DFT results

gas-phase reaction CuCl + CH₃CH₂OH → Cu(CH₃CH₂O) + HCl
functional: ωB97X-D3(BJ)
reacting Cu-Cl bond length in reactant 1: 2.08 Å
Cu-Cl Mayer BO (reacting bond, reactant 1): 0.94
atomic charge of Cu in the first reactant from Hirshfeld population analysis: 0.42 e
d(H–O) of the reacting bond in the second reactant: 0.96 Å
Mayer bond order of the reacting H-O bond in the second reactant: 0.98